First-principles data

formula  symmetry  system  method  remark  result
orthorhombic PbGe2Si5  Pmm2, No. 25  at 2 GPa  TASK  -  median photon energy hν for optical transitions 4.263 eV
orthorhombic AuFr4Br3  Cmmm, No. 65  -  DFT-PBEsol  -  hole effective mass mh* harmonically averaged over directions 1.204 mₑ; arithmetic mean of the Voigt and Reuss shear moduli 5.21 GPa; Young's modulus (Voigt–Reuss–Hill average) 13.62 GPa; median photon energy hν for optical transitions 7.590 eV; Voigt-Reuss-Hill Poisson ratio ν_VRH 0.307
La4Rh4AlIn  C2/m  -  DFT-PBEsol  -  average DOS within approximately ±0.2 eV of the Fermi level 0.779 states/eV per atom
tetragonal AuTi3  P4/mmm, No. 123  -  PBEsol+DMFT  -  maximum long-time d-shell magnetic moment in the paramagnetic phase 0.216 μ_B; largest instantaneous d-electron local moment 1.685 μ_B; quasiparticle mass enhancement 1/Z 1.218
orthorhombic InBiBa2S5  Cmc21, No. 36  -  optB88-vdW  -  computed minimum direct energy gap 1.837 eV
trigonal AlInPSb  P3m1, No. 156  -  PBEsol+D3(BJ)  -  enthalpy of formation -0.06 eV atom⁻¹
cubic AlCuIrZr  P-43m, No. 215  -  DFT-PBEsol  doubtful: two programs disagree under PBEsol  optical constant n at 589 nm 3.412
tetragonal AlGaCo4Ti2  P4/mmm, No. 123  P4/mmm order with 100% unlike pairs  DFT-r2SCAN  -  average volume per atom 12.2 Å³ per atom
Bi8Te3  R-3m  -1% uniaxial strain along [0001]  SCAN+rVV10  -  average volume per atom 33.9 Å³ per atom
rhombohedral tetraarsenic trisulfide  R-3m, No. 166  -  r²SCAN+D4  doubtful: it includes the strain energy of another functional's geometry  enthalpy of formation -0.08 eV atom⁻¹
tetragonal Y2O  I41/amd, No. 141  -  DFT-HSE06  -  average DOS within approximately ±0.2 eV of the Fermi level 0.414 states/eV per atom
orthorhombic Co2PtGeSi2  Amm2, No. 38  -  DFT-HSE06  -  average DOS within approximately ±0.2 eV of the Fermi level 0.356 states/eV per atom
orthorhombic hafnium disulfide  Pca21, No. 29  -  DFT-PBEsol  -  average volume per atom 19.0 Å³ per atom
orthorhombic MoHfMn2O8  Cmmm, No. 65  -  DFT-r2SCAN  doubtful  average volume per atom 10.7 Å³ per atom
cubic ZnNi4U  F-43m, No. 216  +2.4% biaxial strain in the (001) plane  DFT-r2SCAN  -  computed electronic band gap 0.00 eV
trigonal Pd2ZrO6  P-31m, No. 162  -  DFT (LDA)  doubtful  electron effective mass m* 0.81 mₑ
monoclinic BiLaKCsTe4  P2/m, No. 10  -  DFT-HSE06  -  mean bond length between the Te site and its 3 nearest neighbours 3.208 Å
RhBiSe  P213  +3% biaxial strain in the (111) plane, other dimensions held  DFT-HSE06  doubtful: two programs disagree under PBEsol  energy relative to the unstrained structure 28.16 meV atom⁻¹
monoclinic Mn4P3  C2/m, No. 12  at 12 GPa  DFT-HSE06  -  net magnetization 1.48 μ_B/atom
tetragonal Ti2Mn2CSi2  I4/mmm, No. 139  -  DFT-r2SCAN  -  computed electronic band gap 0.00 eV
tetragonal Zr4CaN5  I4/m, No. 87  -  r²SCAN+rVV10  -  average volume per atom 12.3 Å³ per atom
monoclinic GaInAu4Ag2Mg4  P2/m, No. 10  -  DFT-PBEsol  -  average volume per atom 17.5 Å³ per atom
Ti3VAl2N2  P-6m2  -  MACE-MPA-0 (machine-learned potential)  -  arithmetic mean of the Voigt and Reuss shear moduli 111.8 GPa; Young's modulus (Voigt–Reuss–Hill average) 275.6 GPa; highest Gamma-point phonon wavenumber of the calculated cell 541.3 cm-1; energy relative to the ordered P3m1 structure 1.171 meV atom⁻¹; Voigt-Reuss-Hill Poisson ratio ν_VRH 0.233; isotropic aggregate VP 8.463 km s⁻¹
tetragonal ZrBi2Ag2O4Se2  I4/mmm, No. 139  -  r²SCAN+rVV10  -  electron effective mass m* 0.25 mₑ